Fe4 La3 O12 Sm1 (space group Pm, no. 6) by r²SCAN+U, with HSE06's ε∞ => highest Γ-point phonon frequency including LO–TO splitting 663 cm⁻¹
GdTaO$_{4}$ (space group I4$_{1}$/a) by r²SCAN, with HSE06's ε∞ => highest Γ-point phonon frequency including LO–TO splitting 819 cm⁻¹
Y5Ru2O12 (space group C2/m) by r²SCAN, with HSE06's ε∞ => highest Γ-point phonon frequency including LO–TO splitting 750 cm⁻¹